Simulation summary

[r2SCAN molecular dynamics] Si0.5Ge0.5(100)-(2×1):Cl surface with one Cl bonded to each dimer atom, recoil ejection of SiCl from the surface, kick 25° from the outward normal at a random open azimuth to the group SiCl as a whole, which has 3 Si-Ge bonds to the surface and whose Si lies 2.03 Å below the highest atom, 1.22 nm² cell at 0 K, one trajectory after a recoil of 7.851 eV: normal translational energy of SiCl at t = 135.42 fs = 1.05 eV, normal translational energy of SiCl at t = 165.8 fs = 0.82 eV, normal translational energy of SiCl at t = 200.35 fs = 0.67 eV, normal translational energy of SiCl at t = 235.75 fs = 0.61 eV
[r2SCAN molecular dynamics] α-cristobalite SiO2(101) with a single-silanol density of 4.9 nm⁻², plus 0.6 HCl/nm², recoil ejection of SiCl from the surface, individual trajectory after a 41.5 eV surface-normal kick toward the vacuum on SiCl as a whole, linked to the slab by 3 Si–O bonds, its Si located 3.51 Å below the uppermost atom, 1.63 nm² cell at 0 K: normal translational energy of SiCl at t = 39.09 fs = 19.72 eV, normal translational energy of SiCl at t = 45.03 fs = 18.57 eV, normal translational energy of SiCl at t = 52.24 fs = 17.53 eV, normal translational energy of SiCl at t = 58.61 fs = 17.00 eV, normal translational energy of SiCl at t = 66.24 fs = 16.63 eV, normal translational energy of SiCl at t = 72.92 fs = 16.43 eV